Calculated properties

crystal & functional & remark & result \\
\hline
a single Nb adatom on monolayer MoSe2 & transition-state theory on rev-vdW-DF2 with r2SCAN+rVV10's prefactor & the same calculation in r2SCAN+rVV10 missed its lab check on barriers; a closer site of lower spin may have been missed & per-path rate constant for hopping in the lowest-barrier direction at 25 °C 57 s⁻¹; per-path rate constant for hopping in the lowest-barrier direction at 100 °C 9600 s⁻¹; per-path rate constant for hopping in the lowest-barrier direction at 250 °C 3.3e+06 s⁻¹; per-path rate constant for hopping in the lowest-barrier direction at 400 °C 8.5e+07 s⁻¹ \\
isolated Bi adatom on Hf(0001) & transition-state theory on RPBE with PBEsol's prefactor & the same calculation in r2SCAN+rVV10 missed its lab check on barriers; the slab's magnetism may be an artefact; only a scale, as the barrier is under 3 kT & per-path rate constant for hopping in the lowest-barrier direction at 250 °C 5.6e+10 s⁻¹; per-path rate constant for hopping in the lowest-barrier direction at 400 °C 1.1e+11 s⁻¹ \\